Computed values

[transition-state theory on ωB97M-V//r2SCAN+rVV10 with a CCSD(T) cluster correction] α-cristobalite SiO2(101) with 4.9 single Si-OH groups per nm², etch step (*CH2)2(*O)SiF + H2O(g) → (*CH2)(*O)SiF(OH) + *CH3 (H2O breaking the Si-C back bond; CH2 in place of two of the site's O neighbours), 1.63 nm² cell (remark: r2SCAN+rVV10 missed its lab check on barriers): log10 of the rate per empty site in s⁻¹ for gas-phase reactant at 1 Torr crossing the barrier at 25 °C = -28.6, log10 of the rate per empty site in s⁻¹ for gas-phase reactant at 1 Torr crossing the barrier at 250 °C = -15.6, log10 of the rate per empty site in s⁻¹ for gas-phase reactant at 1 Torr crossing the barrier at 600 °C = -8.6, log10 of the first-order rate constant in s⁻¹ for reaction of the adsorbed reactant at 25 °C = -25.9, log10 of the first-order rate constant in s⁻¹ for reaction of the adsorbed reactant at 250 °C = -9.6, log10 of the first-order rate constant in s⁻¹ for reaction of the adsorbed reactant at 600 °C = -1.0
[PBE0-D3(BJ)//ωB97X-D3(BJ)] gas-phase dissociative electron attachment e⁻ + SbCl2(NMe2) → SbCl2 + NMe2⁻ (remark: not checked against measurements): thermochemical onset at 0 K = 1.89 eV
[rev-vdW-DF2//r2SCAN+rVV10] bare Mo(110), bis(ethylcyclopentadienyl)ruthenium adsorbed on a full inhibitor layer of acetic acid (bound by AcOH → C2H3O* + O* + ½ H2; 3.9 per nm²), less one molecule per cell,, 1.54 nm² cell (remark: not checked against measurements): molecular adsorption energy (negative if bound) = -1.04 eV
[PBEsol] molybdenum disilicide, [1-11] step on the (110) surface, C11b structure, unreconstructed, one layer high, from the vicinal (3 2 -1) surface with terraces 9.8 Å wide, third lowest-energy edge termination in PBEsol at midway chemical potentials, whose least coordinated atom is Mo with 5 neighbours, with 1 fewer Si atom per period than the crystal and its terraces would have, for the Si atom with 7 neighbours within 3.13 Å: displacement Δz from the ideal bulk site along the outward normal of the vicinal surface = -0.06 Å, average bond length change relative to bulk = -0.7 %
[B2GP-PLYP-D3(BJ)//ωB97X-D3(BJ)] the gas-phase dissociation GeF(NH2)2 → GeF(NH2) + NH2 (remark: not checked against measurements): dissociation energy at 0 K = 1.36 eV
[RPBE] aluminum adatom on the L1_2-type Al3Sc(100) face terminated by both aluminum and scandium, ideal cut, lowest-energy termination (remark: the same calculation in r2SCAN missed its lab check on pure metals' adatoms): hopping barrier = 0.19 eV, Ea of diffusion, formation energy included, stoichiometric crystal at 300 °C = 1.31 eV
[r2SCAN-D4//ωB97X-D3(BJ)] gas-phase dissociative electron attachment e⁻ + GeEtCl2 → GeCl2⁻ + C2H5 (remark: not checked against measurements): thermochemical onset at 0 K = -0.40 eV
[vdW-DF2] pyridine (C5H5N) on the clean (100) surface of copper, coverage 0.99 per nm², intact: shortest N-Cu bond length between adsorbate and surface = 2.15 Å